half-Heusler CoMnSb(110) surface, 4.1 Å thick by GGA-PBE → density of states N(E) averaged over approximately E_F ± 0.2 eV 0.862 states/eV per atom, spin polarization ratio near the Fermi energy 64.86 %, largest single-site spin moment (m_max) 3.160 Bohr magnetons
CoNiSe4 in P2/m by GGA-PBEsol → minimum interatomic distance 2.352 Å
ScGa3Al2N6 in Cm, C substituting for N (next to 2 Ga and 2 Sc), 8.33% C by HSE06 → theoretical occupied-unoccupied gap 1.795 eV, net spin magnetization integrated over the cell 1 Bohr magnetons, largest single-site spin moment (m_max) 0.384 Bohr magnetons
NbS8W3 in Pm by GFN1-xTB (tight binding) (remark: doubtful: it relaxed to a cell whose proportions differ from the given one's by over 8%) → atomic volume 16.8 Å^3/atom
BCoW(001) surface in Pnma, 9.8 Å thick by GGA-PBE → density of states N(E) averaged over approximately E_F ± 0.2 eV 0.637 states/eV per atom
FeLaSi(100) surface in P4/nmm, 6.1 Å thick by GGA-PBEsol (remark: doubtful) → density of states N(E) averaged over approximately E_F ± 0.2 eV 1.280 states/eV per atom
CoFe(100) surface in Cmmm, 7.1 Å thick by r²SCAN → density of states N(E) averaged over approximately E_F ± 0.2 eV 0.572 states/eV per atom, spin polarization ratio near the Fermi energy -40.80 %, largest single-site spin moment (m_max) 3.180 Bohr magnetons
B2 ZrRu in Pm-3m, neutral Ru vacancy, 32-atom cell by optB86b-vdW → density of states N(E) averaged over approximately E_F ± 0.4 eV 0.426 states/eV per atom
Al3CdGaO8Zn in R3m, neutral antisite zinc on the aluminum sublattice (Zn(Al)), 28 atoms/cell by GGA-PBEsol → mean outward relaxation of the nearest neighbours around the defect 0.104 Å, maximum host-atom displacement Δr_max 0.130 Å
HfOS3Zr in Amm2 by SevenNet-0 (machine-learned potential) → G_VRH 40.55 GPa, E_VRH 106.7 GPa, highest zone-center phonon frequency of the computed cell 484.6 cm-1, Hill-averaged Poisson ratio 0.316, longitudinal wave speed c_L in a polycrystal 5.314 km s⁻¹, speed of sound (shear waves, polycrystal) 2.759 km s⁻¹
C5MoSi4 in P3m1, antimony-for-silicon substitution (Sb(Si)) (site 4 of 4), 1 out of 16 by r²SCAN → a-axis lattice constant 3.104 Å, lattice parameter c 13.28 Å, avg. dopant–NN distance (4 neighbors) 2.087 Å, change in average atomic volume 1.862 %
B2 AlNi(101) surface, 12.2 Å thick by GGA-PBE → density of states N(E) averaged over approximately E_F ± 0.2 eV 0.446 states/eV per atom